First-principles data

Y2Ag5Al (R-3m) | PET-OMat-S (machine-learned potential) | min. optical phonon freq. at Γ (imag. as negative): 34.29 1/cm
rhombohedral ordered Ge1.5Si1.5N4 (R3, #146) | PET-MAD-S 1.6 (machine-learned potential) (remark: without LO-TO splitting) | highest phonon wavenumber at q = 0 (without LO–TO splitting): 918 1/cm
monoclinic NbWO4 (niobium tungsten oxide) (P21/c, #14) | DFT-PBE | DOS within ~0.4 eV of EF: 0.942 states/eV per atom
tetragonal CsRbClI (P4mm, #99), -1.2% biaxial strain in the (001) plane | optB88-vdW | strain energy Es: 1.607 meV per atom | mean in-plane stress σ∥ (positive = tensile): -0.465 GPa
rhombohedral AuNbCGe (R3m, #160) | PET-MAD-S 1.6 (machine-learned potential) | polycrystalline shear modulus in the Voigt-Reuss-Hill approximation: 18.99 GPa | E_Hill: 54.19 GPa | C11: 148.7 GPa | C12: 80.78 GPa | C13: 121.0 GPa | C33: 246.6 GPa
karrooite (magnesium dititanate), -2% biaxial strain in the (100) plane | SCAN (remark: doubtful) | harmonic average of the effective mass of holes over crystal directions: 1.010 m₀
trigonal HfSiO4 (hafnium orthosilicate) (P-3m1, #164), at 2 GPa | DFT (LDA) | calculated lowest direct bandgap: 3.724 eV
sinoite (disilicon dinitride oxide), -1% uniaxial strain along [001] | PET-OMat-S (machine-learned potential) | strain energy Es: 1.134 meV per atom | uniaxial tensile stress (negative in compression): -3.033 GPa